Simulation summary

At the DFT-r2SCAN level, Ti2MoZn in Fm-3m shows an average volume per atom of 15.5 A^3/atom.
At the HSE06+D3 level, Cu2CdSnTe3S in Cm shows an average volume per atom of 26.6 A^3/atom.
According to DFT-r2SCAN, W4RuSn3Cu24S32 in No. 121 has an average volume per atom of 18.5 A^3/atom.
According to r2SCAN+U, Mg2NiO3 in C2/m has an average volume per atom of 9.2 A^3/atom.